DFT results

We ran DFT (LDA) on the (112̄0) surface of CuPt-ordered Ga₂PAs (6.0 Å thick) and found that its electron affinity is 5.0 eV.
We ran WC on the (100) surface of ε-SnCu₃ (#59) (4.3 Å thick) and found that its density of states within about 0.2 eV of the Fermi level is 0.508 states/eV per atom.
When the Vac_{S} (q = 0) defect (site 2 of 3) in a sheet of W₄SeS₇ (calculated in a cell of 36 atoms) is calculated with DFT-r2SCAN (remark: doubtful), the electron affinity is 4.5 eV.
We ran PBE+rVV10L on an atomically thin sheet of MoWS₂Se₂ (#6) (1L) and found that its electron affinity is 3.9 eV.
We ran PBE+D3(BJ) on the Sb_{S} defect (next to 3 Ga) in GaInS₂ (#160) (25% Sb-doped) and found that its theoretical gap between filled and empty levels is 0.000 eV.
When V₂Ta Laves phase (#227) is calculated with LAK, the density of states within about 0.4 eV of the Fermi level is 1.014 states/eV per atom.
We ran HSE06@PBE on the Vac_{Te} (q = 0) defect (next to 3 Ga) in a sheet of GaInTe₂ (calculated in a cell of 36 atoms) (remark: doubtful) and found that its ionization energy is 5.4 eV.
We ran DFT-PBEsol on the (100) surface of Cu₃KS₂ (#12) (13.2 Å thick) and found that its electron affinity is 3.1 eV.